Simulation summary

| Formula | Space group | Functional | Pd-4d N(E<sub>F</sub>) per eV per Pd atom | Au-5d N(E<sub>F</sub>) per eV per Au atom | Sb-5s N(E<sub>F</sub>) per eV per Sb atom | Sb-5p N(E<sub>F</sub>) per eV per Sb atom |
|---|---|---|---|---|---|---|
| Pd<sub>4</sub>Au<sub>3</sub>Sb<sub>2</sub> | C2/m | DFT-r2SCAN | 0.22 | 0.091 | 0.065 | 0.38 |